Simulation summary

1. TaMoN2 in P-3m1, (10-10) surface, 5.0 Å film: DFT (PBEsol) nearest-neighbor distance averaged over all atoms 2.105 Å, film thickness t from the outermost nuclear positions 3.747 Å, shortest interatomic distance 2.094 Å
2. rhombohedral TaHfC2 in R-3m, rhombohedral: rev-vdW-DF2 mean density of states in a window of roughly ±0.4 eV centred on E_F 0.264 states/eV per atom
3. tetragonal Zn3S2Se in I-4m2, tetragonal, neutral Vac(Se), biaxially strained by -1.5% in the (001) plane, supercell of 30 atoms, pure-element chemical potentials: DFT-LDA (remark: doubtful: it includes the strain energy of another functional's geometry) formation energy E_f 3.53 eV
4. Li6O2ClBr in P4/mmm, neutral Cl-on-Br antisite, 40-atom cell, from the pure elements: WC (remark: doubtful: it includes the strain energy of another functional's geometry) formation energy E_f -0.43 eV
5. monoclinic Bi2Sb4Te9 in C2/m, monoclinic: PET-OMAD-S+D3(BJ) (machine-learned potential) minimum optical phonon frequency ω_min at the Γ point (imaginary modes negative) 39.73 1/cm
6. Ba2Sn in Pnma, (010) surface, 8.3 Å film: DFT (PBEsol) nearest-neighbor distance averaged over all atoms 3.378 Å, film thickness t from the outermost nuclear positions 6.657 Å, shortest interatomic distance 3.327 Å
7. trigonal Ge3Sn in P-3m1, trigonal, (10-10) slab, H-terminated 10.8 Å slab: HSE06 hybrid DFT calculated bandgap 0.96 eV
8. rhombohedral NiAl3 (nickel trialuminide) in R-3m, rhombohedral, (11-20) slab, 5.7 Å thin film: DFT (PBEsol) WF 4.33 eV
9. FeB in Cmcm, (001) surface, 7.4 Å film: DFT (PBEsol) WF 5.13 eV [experiment: FeB (Pnma): work function = 3.6 eV]
10. TiSnSe2Te2 in Pm, sheet, 1 layer: r2SCAN+D3(BJ) calculated bandgap 0.00 eV
11. NbWSi4 in Cmmm, neutral Nb vacancy, 36-atom cell, from the pure elements: PET-OMat-S (machine-learned potential) formation energy E_f 4.04 eV
12. cubic Nb2PbBaO6 in Fm-3m, cubic, neutral H(i), 30-atom supercell, referenced to the pure elements: SevenNet-0 (machine-learned potential) formation energy E_f 0.96 eV
13. HfTiSi2 in R-3m, (11-20) surface, 7.6 Å film: DFT (PBE) mean density of states in a window of roughly ±0.2 eV centred on E_F 0.814 states/eV per atom
14. orthorhombic GaIn2 in Fmmm, orthorhombic, (010) slab, 7.2 Å thin film: DFT (PBEsol) WF 4.09 eV
15. trigonal MoWN2 in P3m1, trigonal, neutral Vac(Mo), cell size N_atoms = 36: DFT (PBEsol) average outward breathing displacement of the defect's nearest neighbours 0.046 Å, max. displacement of host atoms 0.249 Å
16. Al in R-3m, (10-11) surface, 5.8 Å film: r2SCAN meta-GGA WF 4.28 eV [experiment: Al (Fm-3m): work function = 4.25 eV (approximate value)]
17. rutile vanadium(IV) oxide, (100) slab, 9.1 Å thin film: DFT (PBE) (remark: doubtful: it includes the strain energy of another functional's geometry) γ_surf 0.56 J m⁻²
18. monoclinic InBiSe3 in C2/m, monoclinic, isolated sheet, 1 layer thick: r2SCAN+D3(BJ) electron affinity (EA) 5.10 eV
19. Sc3InN4 in C2/m, (010) surface, 8.1 Å film: DFT (PBE) IP 3.77 eV
20. ReMo3S8, isolated sheet: DFT (PBE) lattice constant a 6.333 Å, b-axis length 11.08 Å, nearest-neighbor distance averaged over all atoms 2.402 Å, vertical height h between the lowest and highest atoms 3.254 Å, average bond length from Mo to its 6 closest atoms 2.416 Å
21. tetragonal AlLa6Mg in P4/mmm, tetragonal, Pb(Mg), sublattice concentration 1/4: DFT (PBE) mean density of states in a window of roughly ±0.4 eV centred on E_F 1.202 states/eV per atom
22. trigonal SnTiSi2O8 in P3m1, trigonal: r2SCAN meta-GGA mean atomic volume 21.3 A^3/atom
23. RuCuAl4 in P4/mmm, neutral Al vacancy, 24-atom cell, from the pure elements: r2SCAN meta-GGA formation energy E_f 1.60 eV
24. SbNbTe4 in Pmn21, sheet, 1 layer: PBE+D3(BJ) mean density of states in a window of roughly ±0.2 eV centred on E_F 0.548 states/eV per atom
25. CdZnTe2 in Pmn21, (100) surface, 4.5 Å film: r2SCAN meta-GGA calculated bandgap 2.84 eV
26. trigonal AlCuNi in P3m1, trigonal: MACE-MPA-0 (machine-learned potential) bulk modulus B_0 131 GPa
27. hexagonal Cu4Hf3Ge2 in P-62m, hexagonal, neutral Vac(Hf), 27-atom supercell, referenced to the pure elements: MACE-MPA-0 (machine-learned potential) formation energy E_f 2.19 eV
28. H8AsPF2 in Cm: PBE+D3(BJ) CBM effective mass 0.61 m_e
29. monoclinic WNa3N3 in Cc, monoclinic, Cd(Na) (site 4 of 6), sublattice concentration 1/12: DFT (PBE) lattice constant a 13.88 Å, b-axis length 11.16 Å, c 6.341 Å, average distance from the impurity site to the 4 nearest atoms 2.359 Å, volumetric strain based on volume per atom -0.003 %
30. orthorhombic ZnMgGeO4 in Imma, orthorhombic: SevenNet-0 (machine-learned potential) Debye temperature from elastic constants 578.3 K
31. trigonal Zn5MgO6 in P31m, trigonal, (10-10) slab, 4.9 Å thin film: HSE06@PBE electron affinity (EA) 4.06 eV
32. Janus SnSSe in P3m1, trigonal, isolated sheet, 1 layer thick: PBE+D3(BJ) harmonic mean of the directional hole effective masses 0.351 m_e